Simulation summary

Task: estimate the r2SCAN+rVV10 result for the reaction GeH4(g) → GeH3* + H* (dissociative adsorption; GeH3 goes to the N atom and H to the Al atom) at two bonded surface atoms (bare Al and bare N) on clean AlN (101̄0) (periodic surface cell, 1.23 nm²).
Answer: bond distance of the new Ge-N bond in the product state 1.85 Å and bond distance of the new H-Al bond in the product state 1.61 Å